0°-aligned PtS₂-on-GaS heterobilayer in the AbbA CaB registry, sites labeled bottom to top, uppercase for anions and lowercase for cations, strained to the same lattice parameter by optB86b-vdW (remark: not checked against measurements) => calculated band gap 1.42 eV
clean (111) facet of Cu, reaction [C2H2N3]* + HfCl4 → Cl* + [C2H2N3]HfCl3* at a full inhibitor layer of 1,2,4-triazole (bound by triazole → C2H2N3* + ½ H2; 5.4 per nm²), 1.48 nm² surface unit cell by r2SCAN+rVV10 (remark: not checked against measurements; the top may be a constrained point on the way into the layer) => transition-state energy (relative to the separated reactants) -0.49 eV
BN (F-43m), interstitial Fe, charge +2, no free-carrier scattering, 1e20 defects/cm³ by HSE06 (partly with r2SCAN force constants) + T-matrix and Boltzmann transport (remark: the same calculation in r2SCAN missed its lab check on dopants that give free carriers; the defect's scattering is probably a little low; from a small supercell, whose images affect the defect strongly; rough, as a distortion around the defect is nearly unstable) => lattice thermal conductivity at 200 K 226 W/(m K), lattice thermal conductivity at 400 K 206 W/(m K), lattice thermal conductivity at 600 K 197 W/(m K)
low-density a-InGaZnO₄ (ρ = 4.75 g/cm³), O atom (bonded to 2 In and 2 Zn; to 1 In and 3 Zn without the defect; 3.02 Å from the defect) at interstitial H (charge -1; as H on metal; nearest metals Zn at 1.6 Å, Zn at 1.7 Å, Ga at 3.7 Å, In at 3.8 Å and Zn at 3.9 Å) by r2SCAN (remark: such values missed their lab check; a learned potential made the glass; usually not the lowest form at this charge; includes a lasting rearrangement of the glass) => quadrupole coupling C_Q of ¹⁷O 2.04 MHz, field-gradient asymmetry η 0.14
conversion of H₂O₂ and GeCl(OH)₂(OGeH₃) to GeCl(OH)₂(OOH) and GeH₃(OH) in an aqueous medium, in pure water, 1 M undissociated molecules, continuum solvation only by ωB97M-V/SMD//B3LYP-D4 (remark: checked against only a few measurements) => Gibbs energy of reaction at 25 °C 22.4 kJ/mol, electronic energy of reaction 26.3 kJ/mol
gas-phase dissociative electron attachment e⁻ + SiMe3(NMe2) → SiMe3⁻ + NMe2 by B2GP-PLYP-D3(BJ)//ωB97X-D3(BJ) (remark: not checked against measurements) => thermochemical threshold energy at 0 K 3.27 eV
the aqueous equilibrium [Co(H2O)6]³⁺ + H2PO4⁻ ⇌ [Co(H2PO4)(H2O)5]²⁺ + H2O, ligand, in any protonation state: phosphate by PBE0-D3(BJ)/SMD//B3LYP-D4 with no outer waters (remark: the same calculation in ωB97M-V/SMD missed its lab check; the method's mean absolute error on like measurements is 8.8 log units) => log10 of the binding constant at 25 °C 13.2
amorphous In-Zn-O with In:Zn = 1:1, O atom (bonded to 4 Zn; 2.92 Å from the defect) at interstitial H (charge +1; as a hydroxyl; nearest metals Zn at 2.5 Å, In at 2.6 Å, In at 2.6 Å, Zn at 2.6 Å and Zn at 2.9 Å) by HSE06 on r2SCAN geometries (remark: such values missed their lab check; a learned potential made the glass; includes a lasting rearrangement of the glass) => quadrupole coupling C_Q of ¹⁷O -1.33 MHz
amorphous indium gallium zinc oxide (In:Ga:Zn = 3:1:2 in atomic ratio) with interstitial hydrogen, structure 3, 168 atoms per cell by r2SCAN (remark: a learned potential made the glass; not checked against measurements) => mean energy over all O sites, relative to the most stable form found (charge +1) 0.83 eV, standard deviation of the energy over all O sites (charge +1) 0.37 eV
titanium-doped Hf₀.₅Zr₀.₅O₂, monoclinic P21/c polymorph, 6.25% cation-site doping, epitaxially strained to the (111) plane of the polar phase at -2% biaxial strain, in its own lowest-energy orientation, single Hf₁₅Zr₁₅Ti₂O₆₄ SQS by r2SCAN+rVV10 (remark: not checked against measurements; the monoclinic phase is strongly distorted) => calculated band gap (counting any defect levels) 3.75 eV
O interstitial in an amorphous In-Ga mixed oxide (In:Ga = 1:2 by moles of metal), peroxide-type site, coordination in charge state 0: O_a (Ga 1.95 Å, In 2.36 Å), O_b (Ga 1.91 Å, In 2.17 Å) by HISS (remark: a learned potential made the glass; not checked against measurements, and a related check on crystals missed; a single hole may be bound too weakly; one site in one model; includes a lasting rearrangement of the glass) => transition level below conduction band (0/-1) 1.59 eV, transition level below conduction band (-1/-2) 1.94 eV, transition level above valence band (0/-1) 2.19 eV, transition level above valence band (-1/-2) 1.84 eV
clean (110) facet of Mo, reaction Hf(MeCp)2Me(OMe) → Hf(MeCp)2(OMe)* + Me* (Hf(MeCp)2Me(OMe) = methoxo(methyl)bis(methylcyclopentadienyl)hafnium), 1.12 nm² surface unit cell by r2SCAN+rVV10 => Hf-C distance at the transition state (a bond that the reaction breaks) 2.62 Å, lower bound on the transition state's imaginary frequency 268 cm-1
amorphous In-Zn oxide (In:Zn = 1:3), O atom (bonded to 2 In and 1 Zn; to 2 In and 2 Zn without the defect; 2.58 Å from the defect) at an O vacancy holding two H (charge 0; as two H on metals; the missing O was bonded to 2 In and 2 Zn; nearest metals Zn at 1.9 Å, Zn at 2.3 Å, In at 2.4 Å, In at 2.6 Å and Zn at 2.7 Å) by LAK on r2SCAN geometries (remark: such values missed their lab check; a learned potential made the glass; includes a lasting rearrangement of the glass) => quadrupole coupling C_Q of ¹⁷O 4.50 MHz
wz-ZnO with a cation-site Be concentration of 33.3%, unstressed, one Zn₃₂Be₁₆O₄₈ SQS, +P to −P along the lowest unconstrained path located, 48 f.u. switched by HSE06 on r2SCAN+rVV10 geometries => calculated band gap (at the transition state) 3.60 eV
HN(CH₃)₂ on Al/Ir-terminated IrAl(110) by detailed balance with unit sticking on RPBE//rev-vdW-DF2 (remark: the same calculation in rev-vdW-DF2 missed its lab check on binding energies) => log10 of the desorption rate constant in s⁻¹ (200 °C) 12.9, log10 of the desorption rate constant in s⁻¹ (300 °C) 13.5, log10 of the desorption rate constant in s⁻¹ (400 °C) 14.0
LaZn4 (Cmcm), r2SCAN structure, axes c < a < b by LAK => product ρλ of resistivity and mean free path (constant mean free path, along a) 19.4 ×10⁻¹⁶ Ω m², product ρλ of resistivity and mean free path (constant mean free path, along b) 19.1 ×10⁻¹⁶ Ω m², product ρλ of resistivity and mean free path (constant mean free path, along c) 14.6 ×10⁻¹⁶ Ω m², product ρλ of resistivity and mean free path (constant mean free path, from the conductivity's mean over directions) 17.4 ×10⁻¹⁶ Ω m²
free pair of neutral strontium and cadmium atoms, minimum-energy electronic state among those found by scalar-relativistic r2SCAN => energy of the next electron configuration found above the lowest (0.3 Å apart) 0.52 eV, energy of the next electron configuration found above the lowest (0.35 Å apart) 0.24 eV, energy of the next electron configuration found above the lowest (0.4 Å apart) 0.56 eV, energy of the next electron configuration found above the lowest (0.45 Å apart) 0.15 eV, energy of the next electron configuration found above the lowest (0.5 Å apart) 0.21 eV, energy of the next electron configuration found above the lowest (0.6 Å apart) 0.52 eV
the Σ3 (11-1)/(-1-15)[1-10] asymmetric tilt grain boundary in fcc Ir by r2SCAN (remark: not checked against measurements) => work of separation 4.19 J/m²
the reaction Ta(CH3)4Cl* + H* → Ta(CH3)3Cl* + CH4* on Al-terminated Al3Ta(110) by harmonic transition-state theory on optB88-vdW//rev-vdW-DF2 (remark: the same calculation in rev-vdW-DF2 missed its lab check on barriers; a lower path, on which other bonds change too, may exist) => log10 of the backward rate constant in s⁻¹ (300 °C, per site at unit coverages) -7.6
gas-phase dissociative electron attachment e⁻ + SeMe(SiH3) → Se(SiH3)⁻ + CH3 by r2SCAN-D4//ωB97X-D3(BJ) (remark: not checked against measurements) => thermochemical threshold energy at 0 K -0.19 eV
BAs (#216), tensile loading in the [100] direction, uniaxial stress state by r2SCAN (remark: on a k-mesh that may miss the band edges) => calculated band gap (at 12.5% tensile strain) 0.47 eV, calculated band gap (at 15% tensile strain) 0.33 eV, calculated band gap (at 17.5% tensile strain) 0.21 eV, calculated band gap (at 20% tensile strain) 0.10 eV, calculated band gap (at 22.5% tensile strain) 0.00 eV, calculated band gap (at 25% tensile strain) 0.00 eV
amorphous mixed oxide of indium, gallium and zinc in the atomic proportions 1:3:2, O atom (neighbours Ga at 1.81 Å (which has 4 O), In at 2.11 Å (5 O), In at 2.34 Å (5 O); 2.06 Å from the defect) at an O vacancy (charge +2; the missing O was bonded to 1 In, 1 Ga and 1 Zn; nearest metals Zn at 1.7 Å, Ga at 2.0 Å, In at 2.3 Å, Ga at 2.6 Å and Ga at 2.8 Å), broadening of 1 eV, energy axis shifted so the ZnO peak matches experiment by r2SCAN with a full core hole (remark: such values missed their lab check; a learned potential made the glass) => onset of the O K-edge absorption (where the cross-section reaches 0.25 Mb) 531.47 eV, centroid of the O K-edge absorption (over 528 to 548 eV) 538.44 eV, peak energy of the O K-edge absorption (1st of 3 peaks) 532.8 eV, peak energy of the O K-edge absorption (2nd of 3 peaks) 536.3 eV, peak energy of the O K-edge absorption (3rd of 3 peaks) 539.0 eV
am-Al₂O₃ with a surface F concentration of 7.2 at./nm², surface Al atom (bonded to F and 4 O, and to C of the adsorbate; 1.8 Å below the adsorbate-free surface's top heavy atom) beside intact adsorbed CO, adsorbed at a surface density of 0.90 × 10¹⁴ per cm² by PBEsol ΔSCF on r2SCAN+rVV10 geometries (remark: its lab check passed, but had no case like this; one small patch, and a learned potential made the glass; the surface is metastable, as it has a lower form; its calibration, in a metal, may not carry over) => core-level Al 2p3/2 binding energy (from the vacuum level of the adsorbate-free surface, calibrated to one measured line) 81.67 eV
C (#227), slip by 1/2[11̄0] on the (111) plane, cut between bilayers, i.e. shuffle set by LDA on r2SCAN geometries (remark: not checked against measurements) => unstable stacking fault energy (also relaxed sideways) 9216 mJ/m²
isolated W adatom on a monolayer of Pd grown pseudomorphically on W(110) by transition-state theory on r2SCAN+rVV10 (remark: not checked against measurements; the added element's arrangement is assumed) => rate per path of hopping in the easiest direction (25 °C) 3.8 s⁻¹, rate per path of hopping in the easiest direction (100 °C) 1000 s⁻¹, rate per path of hopping in the easiest direction (250 °C) 640000 s⁻¹, rate per path of hopping in the easiest direction (400 °C) 2.2e+07 s⁻¹
aqueous cleavage of the Si-O bond of Si(CH(CH3)2)(OH)2-OSiH3 (a cluster model of a low-k film or a silane's monolayer) by HF with H3O⁺, 1 M pre-complexed etchant, +3 explicit H2O, associative route, alternative to the lowest route found by LC-ωPBE-D3(BJ)/SMD//B3LYP-D4 (remark: this method missed its lab check) => Gibbs energy barrier at 25 °C (largest rise from the reactants or any minimum reached first) 73.9 kJ/mol
gas-phase reaction InMe2 → InMe + Me by a collision-limit estimate on r2SCAN-D4//PBE0-D3(BJ) (remark: not checked against measurements) => log10 of an upper bound on the high-pressure rate constant in s⁻¹ (200 °C) 4.3, log10 of an upper bound on the high-pressure rate constant in s⁻¹ (300 °C) 6.4, log10 of an upper bound on the high-pressure rate constant in s⁻¹ (400 °C) 7.9
zinc blende GaP (#216), Cr interstitial by DD-RSH-CAM (remark: a lower state may be missing; a charge may not be stable; this method missed its lab check) => highest stable charge 2 e
clean Si(001)-(2×1) under +3.0% biaxial strain, reaction 2 Sb (top layer) → Sb2(g) + a dimer vacancy (desorption of a group V dimer) at the two atoms of one dimer (bare Sb and bare Sb), surface cell area 2.51 nm² by rev-vdW-DF2//r2SCAN+rVV10 (remark: not checked against measurements; no saddle was found) => activation barrier 5.39 eV
gas-phase reaction Ge(OMe)2 → GeH(OMe) + HCHO by ωB97M-V//PBE0-D3(BJ) (remark: not checked against measurements; the saddle lies below the separated products) => activation enthalpy at 298 K (one step) 168.7 kJ/mol, Gibbs energy of activation at 298 K and 1 bar (one step) 169 kJ/mol, Gibbs energy of activation at 500 K and 1 bar (one step) 168 kJ/mol, Gibbs energy of activation at 700 K and 1 bar (one step) 168 kJ/mol
the reaction SiBr* → Br* + Si* on Si-terminated hexagonal MoSi2(10-11) by harmonic transition-state theory on rev-vdW-DF2 (remark: this method missed its lab check on barriers) => log10 of the forward rate constant in s⁻¹ (200 °C) 6.8, log10 of the forward rate constant in s⁻¹ (300 °C) 7.8, log10 of the forward rate constant in s⁻¹ (400 °C) 8.5
gas-phase dissociation Mo(NtBu)2(NH2)2⁻ → Mo(NtBu)2(NH2) + NH2⁻ by ωB97M-V//ωB97X-D3(BJ) (remark: not checked against measurements) => dissociation energy at 0 K 3.33 eV